{"compound": "bare (101) surface of anatase TiO2", "system": "Al atom (in CH3Al; bonded to C, and to 3 O of the surface) of the adsorbed product of the step AlMe2* → AlMe* + Me* (earlier: AlMe3 monomer dissociates at its bond to Me), at a coverage of 0.86/nm²", "method": "PBEsol ΔSCF on r2SCAN+rVV10 geometries", "remark": "not checked against measurements; the product may have lower forms", "ΔBE(Al 2p3/2) vs. Al bonded to 3 C in AlMe3(g) [eV]": -0.28}
{"compound": "adsorbate-free Ir(111)", "system": "Al atom (in C4H10AlO; bonded to O and C, and to 2 Ir of the surface) of the adsorbed product of the step AlMe2(OiPr) → AlMe(OiPr)* + Me*, at a coverage of 0.98/nm²", "method": "PBEsol ΔSCF on r2SCAN+rVV10 geometries", "remark": "not checked against measurements; the product may have lower forms", "core-level Al 2p3/2 binding-energy shift (relative to Al bonded to O and 2 C in gaseous AlMe2(OiPr), after adding the adsorbate-free surface's work function) [eV]": -1.27}
{"compound": "0.25 ML O(hcp)/Ru(0001)-(2×2)", "system": "Al atom (bonded to C and 2 Cl, and to O of the surface) of intact adsorbed AlMeCl2, at a coverage of 0.99/nm²", "method": "RPBE ΔSCF on r2SCAN+rVV10 geometries", "remark": "not checked against measurements", "core-level Al 2p3/2 binding-energy shift (relative to Al bonded to C and 2 Cl in gaseous AlMeCl2, after adding the adsorbate-free surface's work function) [eV]": -2.19}
{"compound": "hydrogen-passivated Ge(100)-2×1 surface with a single H on every dimer atom", "system": "Al atom (in C2H6Al; bonded to 2 C, and to Ge of the surface) of the adsorbed product of the step Ge-H* + AlMe3 → Ge-AlMe2* + CH4, at a coverage of 0.78/nm²", "method": "r2SCAN ΔSCF on r2SCAN+rVV10 geometries", "remark": "not checked against measurements; the product may have lower forms", "ΔBE(Al 2p3/2) vs. Al bonded to 3 C in AlMe3(g) [eV]": -1.32, "initial-state Al 2p3/2 binding energy shift vs. Al bonded to 3 C in gas-phase AlMe3 [eV]": 1.09, "final-state relaxation contribution to the Al 2p3/2 XPS shift relative to Al bonded to 3 C in the gas-phase AlMe3 molecule [eV]": -2.41}
{"compound": "bare amorphous Al2O3", "system": "surface Al atom (bonded to 3 O, and to O of the adsorbate; 0.2 Å below the adsorbate-free surface's top heavy atom) beside intact adsorbed EtOH, coverage 0.90 per nm²", "method": "PBEsol ΔSCF on r2SCAN+rVV10 geometries", "remark": "one small patch, and a learned potential made the glass; at best metastable, as a reacted form is lower", "Al 2p3/2 BE shift from the substrate signal [eV]": -0.42}
{"compound": "(NH2 + H)/AlN(10-10) (one Al-NH2 bond per top Al, one N-H bond per top N)", "system": "Al atom (in C2H8AlN2; bonded to N and C, and to 2 N of the surface) of the adsorbed product of the step N-AlEt2* + N2H4 → N-AlEt(NHNH2)* + C2H6 (earlier: AlEt3 monomer binds at N-H and loses Et as C2H6), at a coverage of 1.08/nm²", "method": "PBEsol ΔSCF on r2SCAN+rVV10 geometries", "remark": "its lab check passed, but had no case like this; the product may have lower forms", "Al 2p3/2 BE shift from the substrate signal [eV]": -0.18}
{"compound": "hydroxylated (111) surface of bixbyite-type Y2O3 with a bridging OH coverage of 3.1 nm⁻²", "system": "Al atom (in C2H6Al; bonded to 2 C, and to 2 O of the surface) of the adsorbed product of the step O-H* + AlMe3 → O-AlMe2* + CH4, at a coverage of 0.52/nm²", "method": "HSE06 ΔSCF on r2SCAN+rVV10 geometries", "remark": "not checked against measurements; the product may have lower forms", "ΔBE(Al 2p3/2) vs. Al bonded to 3 C in AlMe3(g) [eV]": -2.79}
{"compound": "amorphous Si2N2O with surface densities of 1.7 NH2, 3.4 OH and 3.4 NH per nm²", "system": "Al atom (bonded to 2 C and Cl, and to O of the surface) of intact adsorbed AlMe2Cl, at a coverage of 0.85/nm²", "method": "HSE06 ΔSCF on r2SCAN+rVV10 geometries", "remark": "not checked against measurements; one small patch, and a learned potential made the glass; the surface is metastable, as it has a lower form", "shift in Al 2p3/2 binding energy from that of Al bonded to 2 C and Cl in gas-phase dimethylaluminum chloride (DMAC) [eV]": -2.04}